First-principles data

When interstitial H near the interface of Hf0.5Zr0.5O2/SiO2 on Si(001) (0.6 Å into the amorphous SiO2 from interface 2, the first interface of SiO2 with Hf0.5Zr0.5O2, bonded to 1 O at charge +1, bonded to 1 Hf at charge -1) is calculated with HISS (remark: one site in one model; shallow levels aren't counted; its depth differs with its charge), the stable charge state at the Si VBM is 1 e and the defect charge state with the Fermi level at the Si conduction band edge is -1 e.
We ran HSE06 hybrid DFT on a nitrogen–silicon defect pair (N_{O}–Si_{Zr}) in monoclinic ZrO2 (charge 0, spin 1/2, on the O site with 4 Zr at a mean 2.21 Å, about C1 symmetry, nucleus: O with 1 Si at 1.65 Å and 2 Zr at 2.09 to 2.19 Å, 2.66 Å from the atom with the most spin) (remark: this charge is never the stable one) and found that its p-projected spin magnetization within the atom's PAW sphere is 0.016 electrons.
We ran r²SCAN+rVV10 on the etch step *RuO + *Cl → RuOCl(g) (the Ru is an adatom, and takes Cl from the terrace) on Ru(10-10) bearing 1.1 terrace Cl per nm² (0.92 nm² cell) (remark: r2SCAN+rVV10's magnetism here may be an artefact; the saddle may be that of another motion) and found that its atomic charge of the reacting Cl atom at the transition state from Bader analysis is -0.51 e.
When hydrolysis of the Si–O bond in the SiO2 cluster model Si(OH)2F-OSi(OH)3 by H2O in aqueous solution (4 further explicit waters, in pure water, associative path) is calculated with r²SCAN-D4/SMD//B3LYP-D4 (remark: this method missed its lab check), the Gibbs free energy of activation ΔG‡ at 25 °C for the greatest climb from the reactants or any previously reached minimum is 50.6 kJ mol⁻¹ and the log10(k_Eyring/s⁻¹) per bond at 25 °C in pure water is 3.9.
We ran PBEsol ΔSCF on r²SCAN+rVV10 geometries on a surface N atom (bonded to 3 Si; 2.0 Å below the adsorbate-free surface's top heavy atom; N-Si 1.74 to 1.76 Å) beside intact adsorbed Hf(NMe2)4 on bare (10-10) face of beta-Si3N4 (coverage 0.76 per nm²) (remark: its lab check passed, but had no case like this; at best metastable, as a reacted form is lower; a bond of the surface opens) and found that its N 1s core ionization energy (relative to the vacuum level of the surface with no adsorbate, calibrated using one experimental peak) is 403.13 eV and its N 1s binding energy shift relative to the substrate peak is -0.53 eV.
We ran r²SCAN+rVV10 on r²SCAN geometries on an extra Co atom in silicon-rich hydrogenated amorphous silicon nitride (SiN:H) with 13% H (mean over cells' lowest sites) (remark: not checked against measurements; the glass is a bond-switching model; charge or spin leaves the guest in some cells; an electronic state is unsure; inside a band) and found that its (+2/+3) triple donor level above the valence band is -0.49 eV.
When one impact of a neutral 5 eV Cl atom on (100) surface of silicon, initially bare with p(2×2) buckled dimers, after addition of 13.5 fluorine atoms per square nanometer (incident along the normal, aimed at a point 0.1 Å from the highest Si atom, on a line that passes 1.30 Å from F 0.8 Å above the top and 1.50 Å from F 0.6 Å above the top, slab at 0 K) is calculated with r2SCAN meta-GGA (remark: not checked against measurements; one trajectory, not a mean), the lasting ΔE: relaxed slab with Cl and whatever it lost, at rest, minus pristine slab and free Cl is -2.24 eV.
When the elementary step SiHCl3* → SiHCl2* + Cl* on the Si-terminated ZrSi2(021) surface, axes c < a < b is calculated with RPBE//rev-vdW-DF2 (remark: the saddle is mainly another motion than the bond's breaking; the reactant is unbound in this method, so this means little), the activation energy (Ea) relative to the adsorbed reactant state is 0.54 eV.
When the reaction N2H4* → 2 NH2* on Mo(110) precovered with 2.9 (CH3)3CN per nm² (1.75 nm² cell) is calculated with r²SCAN+rVV10//rev-vdW-DF2 (remark: the same calculation in rev-vdW-DF2 missed its lab check on clean surfaces' barriers; the clean surface's cell may differ in width), the change in transition-state energy from the clean surface, with both energies relative to the gas is 0.64 eV.
When a free-standing (110) film of 6 cation layers cut from rutile (P42/mnm) TiO2 (2×1 cell, bare, doped with 1 Zr for Ti per 38 Å² cell, dopants in the outermost cation layer) is calculated with r²SCAN+rVV10 (remark: this method missed its lab check), the segregation energy from the film's middle (negative if favorable) is 0.062 eV per Zr.
When hafnium replacing germanium in quartz-type GeO2 (charge +1, spin 1/2, about C1 symmetry, nucleus: Ge with 4 O at 1.73 to 1.76 Å, 3.59 Å from the atom with the most spin) is calculated with PBEsol on HSE06 geometries (remark: the isotropic part lacks core polarization), the isotropic hyperfine coupling A_iso of the ⁷³Ge nucleus is 1.39 MHz and the ⁷³Ge axial hyperfine parameter b (defined by A∥ = a + 2b) is -0.06 MHz.
We ran r²SCAN-D4/SMD//B3LYP-D4 on Si–N bond scission by aqueous HF/H3PO4 in the SiN_x model cluster Si(NH2)3-N(SiH3)2 (3 further explicit waters, etchant at 1 mol/L, its parts already together, associative path) (remark: this method missed its lab check) and found that its Gibbs energy of the eighth transition state relative to the separated reactants (Si-F forms, 25 °C) is -52.6 kJ/mol, its Gibbs energy of the eighth intermediate relative to the separated reactants (adduct, 25 °C) is -139.0 kJ/mol, its Gibbs energy of the ninth transition state relative to the separated reactants (H transfer, 25 °C) is -92.7 kJ/mol, its Gibbs energy of the ninth intermediate relative to the separated reactants (adduct, 25 °C) is -92.8 kJ/mol and its Gibbs energy of the tenth transition state relative to the separated reactants (Si-N breaks, 25 °C) is -78.8 kJ/mol.